First-principles data

| formula | space group | system | method | remark | result | experiment |
|---|---|---|---|---|---|---|
| P63/mmc Zn(0001) on P-3m1 CaI2(0001) | - | - | r2SCAN+rVV10 | - | closest atomic contact across the interface 3.81 angstrom; interface dipole potential 0.317 eV | - |
| CeO2(111)/Nd2O2Se(0001) stack | - | - | r2SCAN+rVV10 | - | work of separation W_sep 2.45 J/m²; closest atomic contact across the interface 2.31 angstrom; interface dipole potential 0.566 eV | - |
| Fm-3m Al(100) on P63/mmc MnSb(10-10) | - | - | r2SCAN+rVV10 | - | work of separation W_sep 1.10 J/m²; closest atomic contact across the interface 2.66 angstrom; work function difference (Al minus MnSb) -0.327 eV | - |
| CuLiS | P6_3/mmc | - | HSE06 | - | computed band-gap energy 2.07 eV | CuLiS (phase not stated): optical gap = 2.0 eV (indirect transition assumed, sputtered film, optical transmission and reflection) |
| Pnma SrHfO3(010) on Pa-3 RuS2(100) | - | - | r2SCAN+rVV10 | - | work of separation W_sep 1.27 J/m²; closest atomic contact across the interface 2.60 angstrom; interface dipole potential -0.339 eV | - |
| N2SrTa | R-3m | - | r2SCAN | the crystal is unstable | exothermicity of the reaction with Mg(s) 3.34 eV per Mg atom | - |
| Pt(100)/BaO(100) stack | - | - | r2SCAN+rVV10 | - | closest atomic contact across the interface 2.21 angstrom; interface dipole potential 4.09 eV | - |
| FeCo(110)/Li2S(110) stack | - | - | r2SCAN+rVV10 | - | closest atomic contact across the interface 2.52 angstrom; interface dipole potential 2.08 eV | - |
| NbC(100)/MgO(100) stack | - | - | r2SCAN+rVV10 | - | closest atomic contact across the interface 2.83 angstrom; interface dipole potential 0.682 eV | - |
| Al(100)/monoclinic BiVO4(010) stack | - | - | r2SCAN+rVV10 | this method failed a lab check: work of separation | work of separation W_sep 1.49 J/m² | - |
| R-3m Sr3P2O8(0001) on Pnma SnSe(100) | - | - | r2SCAN+rVV10 | - | work of separation W_sep 0.464 J/m²; closest atomic contact across the interface 3.06 angstrom; interface dipole potential -1.05 eV | - |
| Al(111)/HfO2(011) (Pbca) stack | - | - | r2SCAN+rVV10 | this method failed a lab check: work of separation | work of separation W_sep 1.16 J/m² | - |
| bilayer Zr2SiAsTe2 | - | - | r2SCAN+rVV10 | this method failed a lab check: work of separation | ideal work of separation 0.409 J/m² | - |
| Be3Ir4Si | I4/mmm | (112) surface | r2SCAN | - | workfunction 4.85 eV | - |
| Co2Si(001)/CaSe(100) stack | - | - | r2SCAN+rVV10 | - | closest atomic contact across the interface 2.47 angstrom; interface dipole potential 1.65 eV | - |
| SrSnO3(001)/Sr2Nb2O7(010) interface | - | - | r2SCAN+rVV10 with HSE06 band edges | - | hole barrier from SrSnO3 into Sr2Nb2O7 0.0526 eV; electron barrier from Sr2Nb2O7 into SrSnO3 -0.426 eV | - |